First-principles data

Within r2SCAN meta-GGA, PbSb2O6 in P-31m (-3% biaxial strain in the (0001) plane) is found to have an electron effective mass m* of 0.38 m0.
ordered Ba<sub>0.5</sub>Sr<sub>0.5</sub>Se<sub>0.75</sub>Te<sub>0.25</sub> in Pmmm, orthorhombic was studied in r2SCAN meta-GGA (remark: doubtful), where its electron effective mass m* equals 0.40 m0.
Within GAM, InGaS<sub>3</sub> in P6<sub>1</sub>, hexagonal (pressurized to 4.5 GPa) (remark: doubtful) is found to have an electron effective mass m* of 0.27 m0.
BaP2O4H4 in Ccce was studied in r2SCAN+D4, where its electron effective mass m* equals 0.72 m0.
NaCaPbNbO<sub>6</sub> in F-43m, cubic was studied in r2SCAN meta-GGA, where its electron effective mass m* equals 0.30 m0.
Mo2S2SeTe in P3m1 was studied in DFT-LDA (remark: doubtful), where its electron effective mass m* equals 0.69 m0.
Within r2SCAN meta-GGA, SnPbGe<sub>4</sub>Si<sub>10</sub> in Amm2, orthorhombic (remark: doubtful) is found to have an electron effective mass m* of 0.24 m0.
Tl<sub>2</sub>NaSbO<sub>4</sub> in I-4, tetragonal was studied in r2SCAN meta-GGA (remark: doubtful: it relaxed to a cell whose proportions differ from the given one's by over 8%), where its electron effective mass m* equals 0.72 m0.